Simulation summary

| formula | functional | work of separation [J/m²] | shortest distance across [Å] | interface dipole [eV] |
|---|---|---|---|---|
| F-43m InSb(110) on R-3m NaScO2(10-14) | r2SCAN+rVV10 | 0.39 | 2.21 | 1.27 |